Calculated properties

Al2SiS in I-42d, uniaxially strained by -1% along [100]; r2SCAN; calculated band gap: 1.4 eV
TaRuCu4 in F-43m; HSE06; calculated band gap: 0.0 eV